DFT results

| Formula | Symmetry | Method | Result |
|---|---|---|---|
| Fr6BaF8 | Fm-3m | r2SCAN + SOC | valence-band spin splitting 0.00 meV; α (VB spin splitting) 0.00 eV Å; CB spin splitting 0.00 meV; conduction-band spin-splitting coefficient α 0.00 eV Å |
| Cs2ThF6 | Immm | r2SCAN + SOC | valence-band spin splitting 0.00 meV; α (VB spin splitting) 0.00 eV Å; CB spin splitting 0.00 meV; conduction-band spin-splitting coefficient α 0.00 eV Å |
| C11H14N2O4S | P21 | r2SCAN + SOC | valence-band spin splitting 0.00 meV; CB spin splitting 0.00 meV |
| Rb2U3O8(TeO3)2 | P-1 | r2SCAN + SOC | valence-band spin splitting 0.00 meV; α (VB spin splitting) 0.00 eV Å; CB spin splitting 0.00 meV; conduction-band spin-splitting coefficient α 0.00 eV Å |
| Ca4As2S | I-42d | r2SCAN + SOC | valence-band spin splitting 0.00 meV; CB spin splitting 0.00 meV |
| Cs3Pb2Br7 | I4/mmm | r2SCAN + SOC | valence-band spin splitting 0.00 meV; α (VB spin splitting) 0.00 eV Å; CB spin splitting 0.00 meV; conduction-band spin-splitting coefficient α 0.00 eV Å |
| C10H13N3O | P-1 | r2SCAN + SOC | valence-band spin splitting 0.00 meV; α (VB spin splitting) 0.00 eV Å; CB spin splitting 0.00 meV; conduction-band spin-splitting coefficient α 0.00 eV Å |
| Pb2TiGeO6 | P4mm | r2SCAN + SOC | valence-band spin splitting 0.00 meV; CB spin splitting 0.00 meV |
| BiTeI | P63mc | r2SCAN + SOC | valence-band spin splitting 220 meV; CB spin splitting 320 meV; conduction-band spin-splitting coefficient α 3.1 eV Å |
| GaPTeSe3 | P1 | r2SCAN + SOC | valence-band spin splitting 19 meV; α (VB spin splitting) 0.30 eV Å; CB spin splitting 0.00 meV; conduction-band spin-splitting coefficient α 0.18 eV Å |
| Sr2SiS4 | P21/m | r2SCAN + SOC | valence-band spin splitting 0.00 meV; α (VB spin splitting) 0.00 eV Å; CB spin splitting 0.00 meV; conduction-band spin-splitting coefficient α 0.00 eV Å |
| LiCa2InCl6 | R3 | r2SCAN + SOC | valence-band spin splitting 3 meV; CB spin splitting 5 meV; conduction-band spin-splitting coefficient α 0.09 eV Å |
| KTlHg2F8 | P2/m | r2SCAN + SOC | valence-band spin splitting 0.00 meV; α (VB spin splitting) 0.00 eV Å; CB spin splitting 0.00 meV; conduction-band spin-splitting coefficient α 0.00 eV Å |
| PbBiBS4 | P21 | r2SCAN + SOC | valence-band spin splitting 6 meV; α (VB spin splitting) 0.14 eV Å; CB spin splitting 100 meV |
| Ba4P2S | Fd-3m | r2SCAN + SOC | valence-band spin splitting 0.00 meV; α (VB spin splitting) 0.00 eV Å; CB spin splitting 0.00 meV; conduction-band spin-splitting coefficient α 0.00 eV Å |
| Ba5Bi3F | I4/mcm | r2SCAN + SOC | valence-band spin splitting 0.00 meV; α (VB spin splitting) 0.00 eV Å; CB spin splitting 0.00 meV; conduction-band spin-splitting coefficient α 0.00 eV Å |
| Ca2AsAt | R-3m | r2SCAN + SOC | valence-band spin splitting 0.00 meV; α (VB spin splitting) 0.00 eV Å; CB spin splitting 0.00 meV; conduction-band spin-splitting coefficient α 0.00 eV Å |
| Ca2SiO4 | C2/c | r2SCAN + SOC | valence-band spin splitting 0.00 meV; α (VB spin splitting) 0.00 eV Å; CB spin splitting 0.00 meV; conduction-band spin-splitting coefficient α 0.00 eV Å |
| Cs5Nb2S4Cl9 | Immm | r2SCAN + SOC | valence-band spin splitting 0.00 meV; α (VB spin splitting) 0.00 eV Å; CB spin splitting 0.00 meV; conduction-band spin-splitting coefficient α 0.00 eV Å |
| Cs2NaAsF6 | Fm-3m | r2SCAN + SOC | valence-band spin splitting 0.00 meV; α (VB spin splitting) 0.00 eV Å; CB spin splitting 0.00 meV; conduction-band spin-splitting coefficient α 0.00 eV Å |
| RbNaPb2As2 | P3m1 | r2SCAN + SOC | valence-band spin splitting 130 meV; CB spin splitting 240 meV; conduction-band spin-splitting coefficient α 2.0 eV Å |
| Rb3Ba2PaS6 | C2/m | r2SCAN + SOC | valence-band spin splitting 0.00 meV; α (VB spin splitting) 0.00 eV Å; CB spin splitting 0.00 meV; conduction-band spin-splitting coefficient α 0.00 eV Å |
| Fr2TaSCl5 | I4mm | r2SCAN + SOC | valence-band spin splitting 0.00 meV; CB spin splitting 0.00 meV |
| Cs2CdSnTe4 | I-42m | r2SCAN + SOC | valence-band spin splitting 0.00 meV; CB spin splitting 0.00 meV; conduction-band spin-splitting coefficient α 0.09 eV Å |
| KBeP3O9 | P212121 | r2SCAN + SOC | valence-band spin splitting 0.00 meV; CB spin splitting 0.00 meV |
| Na2PdSe2 | Immm | r2SCAN + SOC | valence-band spin splitting 0.00 meV; α (VB spin splitting) 0.00 eV Å; CB spin splitting 0.00 meV; conduction-band spin-splitting coefficient α 0.00 eV Å |
| Ra3SeO6 | R-3 | r2SCAN + SOC | valence-band spin splitting 0.00 meV; α (VB spin splitting) 0.00 eV Å; CB spin splitting 0.00 meV; conduction-band spin-splitting coefficient α 0.00 eV Å |
| 2H-LiTaS2 | - | r2SCAN + SOC | valence-band spin splitting 0.00 meV; α (VB spin splitting) 0.00 eV Å; CB spin splitting 0.00 meV; conduction-band spin-splitting coefficient α 0.00 eV Å |
| CaNb2N4 | Cmcm | r2SCAN + SOC | valence-band spin splitting 0.00 meV; α (VB spin splitting) 0.00 eV Å; CB spin splitting 0.00 meV; conduction-band spin-splitting coefficient α 0.00 eV Å |
| C3H4KN3O4 | C2/m | r2SCAN + SOC | valence-band spin splitting 0.00 meV; α (VB spin splitting) 0.00 eV Å; CB spin splitting 0.00 meV; conduction-band spin-splitting coefficient α 0.00 eV Å |
| thiogallate-type CdAl2S4 | - | r2SCAN + SOC | valence-band spin splitting 4 meV; CB spin splitting 0.00 meV |
| PbZnTi2O6 | C2/c | r2SCAN + SOC | valence-band spin splitting 0.00 meV; α (VB spin splitting) 0.00 eV Å; CB spin splitting 0.00 meV; conduction-band spin-splitting coefficient α 0.00 eV Å |